First-principles data

formula  space group  system  theory  remark  result  observed
PbCd2Se2Te  P3m1  on the lattice of PbSn2Se2Te  rSCAN  -  calculated smallest direct gap 0.634 eV  -
Ga₂Al₃P₅  #8  +1.5% uniaxial strain along [100]  rSCAN  -  calculated smallest direct gap 2.301 eV  -
SnSSe  #6  -  DFT (r2SCAN)  -  calculated smallest direct gap 1.049 eV  -
Li₂HgSiS₃Se  #8  -  hybrid DFT (HSE06)  -  calculated smallest direct gap 2.941 eV; hole effective mass m_h* harmonically averaged over directions 1.377 m₀  -
CsNa₂Sb  #225  -  DFT-LDA  -  calculated smallest direct gap 0.871 eV  -
MgPbSnTe₃  #156  -  GW (G₀W₀@HSE06)  -  calculated smallest direct gap 1.057 eV  -
C₄H₁₀Se  #4  at 2 GPa  DD-r²SCANH  -  calculated smallest direct gap 5.995 eV  -
In2HfBr5I  I4mm  -  TASK  -  calculated smallest direct gap 3.589 eV  -
Pb₂CdSnTe₄  #160  -1.5% uniaxial strain along [0001]  HSE12  -  calculated smallest direct gap 1.050 eV  -
RbInS₂  #166  -  WC  -  calculated smallest direct gap 2.011 eV  -
Sn₂SSeTe₂  #3  -  hybrid DFT (HSE06)  -  calculated smallest direct gap 1.208 eV; median ħω of optical transitions 2.522 eV  -
germanium carbide (GeC)  #156  -  hybrid DFT (HSE06)  -  calculated smallest direct gap 4.329 eV  -
CdSnO₂  #31  +1.5% uniaxial strain along [010]  SCAN  -  calculated smallest direct gap 0.953 eV  -
Pb3SnSeTe2S  Pmm2  -  hybrid DFT (HSE06)  -  calculated smallest direct gap 0.482 eV  -
Ca₂CdO₃  #164  -  v2-sregTM  -  calculated smallest direct gap 2.896 eV  -
vacancy-ordered double perovskite Rb2PtCl6  Fm-3m  +1% biaxial strain in the (001) plane  r²SCAN+D3(BJ)-ATM  -  calculated smallest direct gap 2.083 eV  -
Ga₂TaSbO₈  #65  at 6 GPa  DFT (r2SCAN)  -  calculated smallest direct gap 2.489 eV  -
KCN₅O₂  #9  -1.5% biaxial strain in the (001) plane, other dimensions held  GLLB-SC  -  calculated smallest direct gap 4.650 eV  -
Sr₂MgO₂I₂  #12  +2% biaxial strain in the (001) plane  hybrid DFT (HSE06)  -  calculated smallest direct gap 4.527 eV; strain energy per atom 5.009 meV per atom; mean in-plane normal stress in the tension-positive convention 1.632 GPa  -
Cs₃AgH₄  #44  -  N12-SX  -  calculated smallest direct gap 2.991 eV  -
Hf₄Fe₄Ir₂Rh₂AlIn₃  #42  -  hybrid DFT (HSE06)  doubtful  calculated smallest direct gap 0.640 eV  -
Cu₂GaAlO₄  #164  -0.8% biaxial strain in the (0001) plane  PBE0  -  calculated smallest direct gap 4.022 eV  -
Pb₄H₆Cl₁₀Si₄  #2  -1.2% uniaxial strain along [100]  HSE06+D3(BJ)  -  calculated smallest direct gap 3.064 eV  -
BaSrHf₂O₆  #121  -  B3LYP  -  calculated smallest direct gap 5.859 eV  -
sulphur dioxide (SO₂)  #41  +1% uniaxial strain along [010]  GW (G₀W₀@r²SCAN)  -  calculated smallest direct gap 7.667 eV  -
Kr  Fm-3m  at 3 GPa  B3LYP  -  calculated smallest direct gap 9.173 eV  Kr (solid, Fm-3m) at ambient pressure: band gap = 11.6 eV (single crystal)
MgHg₂Be₂Se₅  #119  -  GW (G₀W₀@PBEsol)  -  calculated smallest direct gap 1.579 eV  -
Ag₂HgSiS₂Se₂  #5  -  DFT (PBEsol)  -  calculated smallest direct gap 0.387 eV  -
NaAg₃HfTe₄  #215  +2.4% uniaxial strain along [001], other dimensions held  GLLB-SC  -  calculated smallest direct gap 3.023 eV  -
CsKTi₂O₁₂I₂  #5  +0.8% biaxial strain in the (001) plane  DFT (r2SCAN)  -  calculated smallest direct gap 2.536 eV  -
SrAlGeH  #156  -  HSE06@PBE  -  calculated smallest direct gap 1.756 eV  -
SnSb₂O₆  #15  -  M06-SX  -  calculated smallest direct gap 0.631 eV  -